Calculated properties

At the LDA level, TaNbVN<sub>3</sub> (P3m1) (+3% uniaxial strain along [0001]) shows an energy relative to the unstrained cell of 20.81 meV/atom and a uniaxial stress, positive in tension of 23.23 GPa.

At the PBE+D3(BJ) level, ordered Hf<sub>0.25</sub>Zr<sub>0.75</sub>Se<sub>2</sub> (P-3m1) (+1% biaxial strain in the (0001) plane) shows an energy relative to the unstrained cell of 1.949 meV/atom and a mean in-plane stress, positive in tension of 1.305 GPa.

According to MACE-MPA-0+D3(BJ) (machine-learned potential), ordered In<sub>0.75</sub>Ga<sub>0.25</sub>Se (P3m1) (+1.8% shear strain between [1-100] and [0001]) has an energy relative to the unstrained cell of 0.261 meV/atom and a shear stress of 0.163 GPa.

At the LDA level, 1T-HfSe<sub>2</sub> (P-3m1) (-0.8% uniaxial strain along [11-20]) shows an energy relative to the unstrained cell of 0.620 meV/atom and a uniaxial stress, positive in tension of -0.933 GPa.

According to PBEsol, ordered Sn<sub>0.25</sub>Ge<sub>0.5</sub>Si<sub>0.25</sub>O<sub>2</sub> (Imm2) (+3% biaxial strain in the (100) plane, other dimensions held) has an energy relative to the unstrained cell of 31.00 meV/atom and a mean in-plane stress, positive in tension of 16.12 GPa.

According to PET-OMat-S (machine-learned potential), PbSiGe<sub>2</sub> (R3m) (-3% uniaxial strain along [1-100]) has an energy relative to the unstrained cell of 4.588 meV/atom and a uniaxial stress, positive in tension of -1.791 GPa.

According to MEAM (force field), alpha-Co (P6<sub>3</sub>/mmc) (+0.8% biaxial strain in the (0001) plane) has an energy relative to the unstrained cell of 1.616 meV/atom and a mean in-plane stress, positive in tension of 2.870 GPa.

At the PET-OMat-S+D3(BJ) (machine-learned potential) level, WSeS (P-3m1) (-1.2% uniaxial strain along [1-100]) shows an energy relative to the unstrained cell of 1.748 meV/atom and a uniaxial stress, positive in tension of -2.487 GPa.

At the PET-OMat-S+D3(BJ) (machine-learned potential) level, ordered Mg<sub>2</sub>Cd<sub>0.5</sub>Zn<sub>0.5</sub>As<sub>2</sub> (Pm) (-1.5% biaxial strain in the (100) plane) shows an energy relative to the unstrained cell of 2.862 meV/atom and a mean in-plane stress, positive in tension of -1.523 GPa.

According to rev-vdW-DF2, SnPtTe<sub>4</sub> (P2/m) (-1% biaxial strain in the (010) plane) has an energy relative to the unstrained cell of 1.701 meV/atom and a mean in-plane stress, positive in tension of -1.006 GPa.

At the rigid-ion Morse (force field) level, Ba2ZrTiO6 (P4/mmm) (+2.4% uniaxial strain along [100]) shows an energy relative to the unstrained cell of 6.192 meV/atom and a uniaxial stress, positive in tension of 5.944 GPa.

According to SevenNet-0 (machine-learned potential), Li2NbBiO6 (R3) (-2% biaxial strain in the (0001) plane) has an energy relative to the unstrained cell of 6.340 meV/atom and a mean in-plane stress, positive in tension of -4.109 GPa.